formula & system & method & remark & ²H C_Q [MHz] & quadrupolar asymmetry parameter η_Q \\
\hline
amorphous InGaZnO4 (cooled at 3 K/ps) & H atom (of a hydroxyl; nearest O at 0.968 and 2.46 Å; its O has Zn at 1.96 Å (which has 4 O), Zn at 2.01 Å (5 O)) at an O vacancy holding two H (charge +2; as one H on metal and a hydroxyl; the missing O was bonded to 1 In, 1 Ga and 1 Zn; nearest metals In at 2.0 Å, Ga at 2.0 Å, Zn at 2.5 Å, Zn at 2.9 Å and Ga at 2.9 Å) & HSE06 on r2SCAN geometries & such values missed their lab check, which had only other elements; a learned potential made the glass & 0.296 & 0.02 \\